Calculated properties

Q: What does DFT (r2SCAN) give for tetragonal BaMg9Au2 intermetallic [I41/amd]?
A: The N_5d(EF) of Ba in states/(eV·Ba atom) is 1.21 and the N_5d(EF) of Au in states/(eV·Au atom) is 0.045.

Q: What does DFT (r2SCAN) give for orthorhombic scandium palladium oxide (Sc3PdO) [Cmcm]?
A: The N_3d(EF) of Sc in states/(eV·Sc atom) is 1.00, the N_4d(EF) of Pd in states/(eV·Pd atom) is 0.18 and the N_2p(EF) of O in states/(eV·O atom) is 0.031.

Q: What does DFT (r2SCAN) give for PdAu2Ga8 [C2/m]?
A: The N_4d(EF) of Pd in states/(eV·Pd atom) is 0.15, the N_5d(EF) of Au in states/(eV·Au atom) is 0.093, the N_4s(EF) of Ga in states/(eV·Ga atom) is 0.097 and the N_4p(EF) of Ga in states/(eV·Ga atom) is 0.26.

Task: estimate the DFT (r2SCAN) result for La2Pd4As3Te [P-4m2].
Answer: N_5p(EF) of Te in states/(eV·Te atom) 0.35

Task: estimate the DFT (r2SCAN) result for tetragonal titanium silicide (Ti8Si) [I4/mmm].
Answer: N_3d(EF) of Ti in states/(eV·Ti atom) 1.25 and N_3p(EF) of Si in states/(eV·Si atom) 0.15

Task: estimate the DFT (r2SCAN) result for orthorhombic Ba8PtAu3 intermetallic [C222].
Answer: N_5d(EF) of Ba in states/(eV·Ba atom) 0.72, N_5d(EF) of Pt in states/(eV·Pt atom) 0.043 and N_5d(EF) of Au in states/(eV·Au atom) 0.019

Q: What does DFT (r2SCAN) give for tetragonal SrMg8Ag4 intermetallic [I4/mmm]?
A: The N_4d(EF) of Sr in states/(eV·Sr atom) is 1.34 and the N_4d(EF) of Ag in states/(eV·Ag atom) is 0.041.

Q: What does DFT (r2SCAN) give for orthorhombic TbPdGa intermetallic [Pnma]?
A: The N_5d(EF) of Tb in states/(eV·Tb atom) is 0.62, the N_4d(EF) of Pd in states/(eV·Pd atom) is 0.18, the N_4s(EF) of Ga in states/(eV·Ga atom) is 0.042 and the N_4p(EF) of Ga in states/(eV·Ga atom) is 0.66.

Task: estimate the DFT (r2SCAN) result for cubic Y12Cu6In intermetallic [Im-3].
Answer: N_4d(EF) of Y in states/(eV·Y atom) 0.46, N_3d(EF) of Cu in states/(eV·Cu atom) 0.066, N_5s(EF) of In in states/(eV·In atom) 0.023 and N_5p(EF) of In in states/(eV·In atom) 0.20

Q: What does DFT (r2SCAN) give for tetragonal MgPd2Ag intermetallic [P4/mmm]?
A: The N_4d(EF) of Pd in states/(eV·Pd atom) is 0.15 and the N_4d(EF) of Ag in states/(eV·Ag atom) is 0.041.

Task: estimate the DFT (r2SCAN) result for orthorhombic SmPtAl intermetallic [Pnma].
Answer: N_5d(EF) of Sm in states/(eV·Sm atom) 0.75, N_5d(EF) of Pt in states/(eV·Pt atom) 0.17 and N_3p(EF) of Al in states/(eV·Al atom) 0.49

Q: What does DFT (r2SCAN) give for tetragonal Ba2MgAu intermetallic [P4/mmm]?
A: The N_5d(EF) of Ba in states/(eV·Ba atom) is 1.36 and the N_5d(EF) of Au in states/(eV·Au atom) is 0.081.